Task: estimate the r2SCAN with HSE06 band edges result for As_Zn in ZnO.
Answer: zero phonon line (hole capture at charge +1) 1.30 eV, relaxation energy (hole capture at charge +1) 0.85 eV, mean phonon energy (hole capture at charge +1) 40 meV, lower bound on the Huang Rhys factor (hole capture at charge +1) 21.3 and classical barrier to nonradiative capture (hole capture at charge +1) 0.06 eV

Task: estimate the B2GP-PLYP-D3(BJ)//ωB97X-D3(BJ) result for dissociative electron ionisation of an isolated SiF₃(NiPr₂) molecule into SiF₂(NiPr₂)⁺, atomic fluorine and 2 outgoing electrons (remark: not checked against measurements).
Answer: thermochemical threshold energy at 0 K 13.71 eV

Q: What does DFT-HSE06 give for the B_Ga-Hᵢ associate in GaAs (in its lowest form at each charge)?
A: The relaxation volume (charge 0) is -7.0 Å³, the slope of the formation energy with tensile biaxial strain in the (001) plane (charge 0) is 36 meV/%, the slope of the formation energy with tensile strain under uniaxial stress along [110] (charge 0, minimum over orientations) is -23 meV/% and the slope of the formation energy with tensile strain under uniaxial stress along [110] (charge 0, maximum over orientations) is 58 meV/%.

Q: What does HSE06 on r2SCAN geometries give for an O atom (bonded to 1 In, 1 Ga and 1 Zn; 2.85 Å from the defect) at an O vacancy holding one H (charge -1; as H on metal; the missing O was bonded to 1 In, 1 Ga and 1 Zn; nearest metals In at 1.7 Å, Zn at 1.8 Å, Ga at 2.3 Å, In at 3.7 Å and In at 4.2 Å) in low-density amorphous InGaZnO₄ (4.75 g/cm³) (remark: such values missed their lab check; a learned potential made the glass; metals trap two of the electrons, and in HSE06 such forms are almost never as stable as charge +1)?
A: The quadrupole coupling C_Q of ¹⁷O is 4.15 MHz.

Task: estimate the optB88-vdW//rev-vdW-DF2 result for the reaction cyclo[CH(Si)CHCHCHCH]* → (Cp)* + Si* on Co/Si-terminated CoSi(100) (remark: the same calculation in rev-vdW-DF2 missed its lab check).
Answer: activation barrier from the adsorbed reactant 0.29 eV

Task: estimate the LAK on r2SCAN geometries result for a Ga atom (bonded to 4 O; to 5 O without the defect; 1.90 Å from the defect) at an O vacancy (charge +2; the missing O was bonded to 1 In, 2 Ga and 1 Zn; nearest metals Ga at 1.9 Å, Ga at 2.2 Å, Zn at 2.3 Å, In at 2.7 Å and Ga at 3.0 Å) in amorphous In-Ga-Zn-O (In:Ga:Zn = 2:3:1) (remark: such values missed their lab check; a learned potential made the glass).
Answer: quadrupole coupling C_Q of ⁷¹Ga -21.3 MHz

Task: estimate the vdW-DF2 result for AlMe3 adsorbed on bare cubic TaN(100), distorted (coverage 0.65 per nm², intact) (remark: the same calculation in r2SCAN+rVV10 missed its lab check; the clean slab has a lower form in this method; the thin slab distorts; the surface is metastable, as it has a lower form).
Answer: adsorption energy (against half a free Al2Me6 molecule) -1.06 eV

Q: What does r2SCAN-D4//ωB97X-D3(BJ) give for the gas-phase dissociative ionization e⁻ + MoCp(allyl)(CO)2 → MoCp(CO)2 + allyl⁺ + 2 e⁻ (remark: not checked against measurements)?
A: The thermochemical threshold energy at 0 K is 11.50 eV.

Task: estimate the DFT-r2SCAN result for SrAg₂Si₂ (space group I4/mmm) (r2SCAN structure).
Answer: mean Fermi velocity 9.04 ×10⁵ m/s

Q: What does ωB97M-V//r2SCAN+rVV10 give for the reaction Hf* + 4 F* + 2 SiBr4(g) → Hf vacancy + HfF2Br2(g) + 2 SiFBr3(g) at a top Hf atom (originally bonded to 5 F and 1 O) on F-covered amorphous HfO₂ (6.7 F atoms/nm²) (1.19 nm² cell) (remark: r2SCAN+rVV10 missed its lab check on which materials etch; one patch of a glass that a learned potential made; the surface is metastable, as it has a lower form)?
A: The overall reaction energy per atom removed is 3.79 eV.

Q: What does HSE06-D3(BJ)//r2SCAN+rVV10 give for the reaction Ge2H6 → Ge2H5* + H* (with the H going to the surface's N or O, opening one of the surface's Si-N bonds) on amorphous Si2N2O with 1.7 NH2, 3.4 OH and 3.4 NH per nm² (1.18 nm² cell) (remark: not checked against measurements; its edge-sharing tetrahedra may be unusually reactive; one patch of a glass that a learned potential made; the slab has a lower form)?
A: The reaction energy (from the separated reactants to the adsorbed products) is -0.20 eV.

Task: estimate the DD-PBE0 on HSE06 geometries result for Ga_Si in α-quartz SiO₂ (charge 0, spin 1/2, about C1 symmetry) (remark: HSE06, which gave the structure, may spread the hole too far).
Answer: net spin on all the Ga atoms -0.01 electrons, net spin on all the O atoms 1.01 electrons and net spin on all the Si atoms -0.01 electrons